Calculated properties

Task: estimate the PET-MAD (a learned potential) result for oxygen on Ti(0001) at +0.8% strain.
Answer: oxygen adsorption energy (θ = 1/4 ML) -7.23 eV, incremental adsorption energy of O from 1/4 to 1/2 ML coverage -7.13 eV, differential O adsorption energy from 1/2 to 1 ML -6.36 eV and vertical vibrational frequency of oxygen at a coverage of 1/4 monolayer 491 1/cm